DFT results

| Crystal | Symmetry | System | Theory | Remark | Result |
|---|---|---|---|---|---|
| ferric fluoride (FeF3) | P6_322 | - | r2SCAN+U | - | largest altermagnetic splitting 0.29 eV; mean altermagnetic splitting 0.034 eV; lead of the best altermagnetic order over the best other 37.2 meV per magnetic atom |
| Li3FeO4(O2) | P-4c2 | - | PBE | - | magnetic moment 0.00 μB per atom |
| BaCd2P2 | I4_1/amd | - | PBE | - | formation energy -0.48 eV per atom |
| YPb2 | Cmcm | (111) surface | r2SCAN | - | surface energy 0.75 J/m² |
| Ruddlesden–Popper SRO327 | Ccce | - | r2SCAN | the magnetic order is undecided | largest atomic moment 1.12 μB; magnetisation 0.30 T; size of the spin polarisation at Fermi level 100 % |
| lutetium oxyselenide (Lu2O2Se) | P6_3/mmc | - | HSE06 | - | calculated least direct gap 2.98 eV |
| K2PtF6 | P-3m1 | - | r2SCAN+rVV10 | - | shear modulus 20 GPa; Young's modulus 51 GPa |
| TlAuF2 | I4/mcm | - | HSE06 | - | calculated least direct gap 2.08 eV; density 8.61 g/cm³; energy above competing phases 257 meV/atom |
| Cu2Cl3 | Imm2 | - | r2SCAN, from the elastic constants | - | longitudinal sound speed of a polycrystal 2.67 km/s; shear sound speed of a polycrystal 1.43 km/s; Debye temperature from the elastic constants 163 K |
| LiBS2O8 | C2 | - | r2SCAN | - | volume 11.6 Å³ per atom |
| TiPtAs | P-62m | - | r2SCAN+rVV10 | - | formation energy -0.77 eV per atom |
| ThNpF9 | P422 | - | r2SCAN | - | volume 12.5 Å³ per atom |